hafnium selenide HfSe2, sheet, in-plane strain: -0.8%, biaxial by SevenNet-0+D3(BJ) (machine-learned potential) => energy relative to the unstrained cell 1.080 meV/atom, mean in-plane stress, positive in tension -0.545 N/m
SnSi3C4 [P-43m, #215], under uniaxial strain of +0.5% in the [111] direction by PBE => energy relative to the unstrained cell 0.370 meV/atom, uniaxial stress, positive in tension 2.074 GPa
Ag-Cu-Sn compound Ag3Cu3Sn2 [R3m, #160] by SevenNet-l3i5 (machine-learned potential) (remark: without LO-TO splitting) => highest zone-center phonon 149 cm⁻¹
InVO4 [Cmcm] by PBE0 => calculated band gap 5.41 eV
GeCO4 [F-43m, #216] by PBE => static dielectric constant 7.2
CuSbS2 [R-3m, #166] by PBEsol => lattice constant a 3.777 Å, lattice constant c 17.62 Å, density 5.708 g/cm³, mean distance to the nearest neighbour 2.577 Å; vs lab value: CuSbS2 (chalcostibite, Pnma): density 4.95 g/cm³
Fe6PtNi [P4/mmm], -1.5% biaxial strain in the (110) plane by MACE-MPA-0 (machine-learned potential) => volume 12.4 Å³ per atom
Nb2WCN2 [Imm2, #44] by vdW-DF-cx => calculated band gap 0.00 eV